DFT results

rhombohedral Fe1 La2 O6 Sn1 (space group R3̄), (112̄0) facet, 5.8 Å thick film by DFT (PBEsol) (remark: not the ground state) → CBM depth below vacuum 4.2 eV
orthorhombic ordered Sc₀.₇₅Ga₀.₂₅N (space group Pmmm), Si(N) center (site 4 of 5), 12.5% Si doping by HSE06 hybrid DFT → theoretical HOMO-LUMO energy gap ΔE_HL 0.000 eV
trigonal C1 Nb2 (space group P3̄m1), (112̄0) facet, 7.8 Å thick film by BLYP → theoretical band gap 0.0 eV; vs measured: bulk NbC0.5 (alloy, orthorhombic): band gap 0 eV (a metal, no gap)
NaIBr2 (space group P63/mmc), (11-20) surface, 6.9 Å film by r2SCAN+D3(BJ) → ionisation energy 6.1 eV
tetragonal Ir4 Mo5 Rh1 (space group P4/mmm), (110) facet, 7.7 Å thick film by HSE06 hybrid DFT (remark: doubtful: it includes the strain energy of another functional's geometry) → γ_surf 3.5 J/m²
tetragonal Mo1 P1 (space group I4₁md), (110) facet, 4.5 Å thick film by r2SCAN meta-GGA → γ_surf 2.1 J/m²
monoclinic Ca3 Cu3 Zn8 (space group C2/m), V(Zn)× center (5-fold site), 28-site supercell, all Δμ = 0 relative to the elemental phases by HSE06 hybrid DFT (remark: doubtful: it includes the strain energy of another functional's geometry) → formation energy E_f 0.9 eV
trigonal Pt1 Se10 Sn4 (space group P3̄m1), Pt(Sn)× center (site 1 of 2), 45 atoms/cell by HSE06 hybrid DFT → theoretical widest DOS gap near the Fermi level E_F 0.572 eV, theoretical HOMO-LUMO energy gap ΔE_HL 0.572 eV
tetragonal Ta4 W1 (space group I4/m), (100) facet, 7.3 Å thick film by rVV10 → density of electronic states g(E) within roughly 0.2 eV on either side of the Fermi level 0.995 states/eV per atom
tetragonal Ag1 Sn5 Sr2 (space group I4mm), Hᵢ× center, 32 atoms/cell by r2SCAN meta-GGA → largest host-atom relaxation distance 0.229 Å
tetragonal Al2 Cu1 Se4 (space group I4̄2m), (101) facet, 14.3 Å thick film by PBEsol+DMFT → largest lasting magnetic moment of any d shell in the paramagnetic regime 0.032 μB, largest instantaneous d-shell magnetic moment 0.334 μB, m*/m_band 1.002
cubic Pd1 Ti1 Zn2 (space group F4̄3m), Pd(Zn)× center (next to 4 Pd and 4 Zn), 32-site supercell, all Δμ = 0 relative to the elemental phases by DFT-LDA (remark: doubtful: it includes the strain energy of another functional's geometry) → formation energy E_f -0.1 eV
orthorhombic Ag3 Al10 Cu2 Pt1 (space group Amm2) by DFT (PBEsol) → heat of formation -0.1 eV per atom
orthorhombic Co1 Ni5 Si6 (space group Pmm2) by r2SCAN-L → density of electronic states g(E) within roughly 0.4 eV on either side of the Fermi level 0.282 states/eV per atom
tetragonal Fe1 Ni1 Pt2 (space group P4/mmm), Cd(Fe) center, substituted fraction x = 1/8 by r2SCAN meta-GGA → ΔE_sub 0.3 eV
tetragonal Ge2 Nb2 Ti1 (space group P4/mbm), (100) facet, 10.1 Å thick film by DFT (PBEsol) → γ_surf 2.6 J/m²